Sn on Zn's site next to Sn on Zn's site in wurtzite ZnO [P63mc] (charge +2) was studied in r2SCAN meta-GGA, where its mean Bader charge per atom for 2 Zn atoms lying 3.6 Å from the defect center equals 1.27 e and its Bader partial charge q on one zinc atom lying 3.7 Å from the defect center equals 1.28 e. Al on Ga's site next to Zn on Ga's site in InGaZnO4 [P2/m] (Ga and Zn ordered in rows, charge -1, atom: Zn with 5 O at 1.98 to 2.37 Å, part of the defect) was studied in r2SCAN meta-GGA, where its net Bader charge on Zn in the ground state equals 1.32 e and its Zn Bader charge variation ΔQ with respect to the perfect lattice equals -0.01 e.